Task: estimate the DFT-r2SCAN result for the S$_{\mathrm{P}}$–Be$_{\mathrm{In}}$ center in zinc-blende InP (space group F$\bar{4}$3m, cubic) (net charge 0 e).
Answer: average Bader charge of 3 P atoms 2.8 Å from the defect center -1.06 e, average Bader charge of 3 In atoms 3.3 Å from the defect center 0.88 e, average Bader charge of 5 In atoms 4.2 Å from the defect center 0.82 e, average Bader charge of 3 In atoms 5.0 Å from the defect center 0.82 e and average Bader charge of 2 P atoms 5.4 Å from the defect center -0.82 e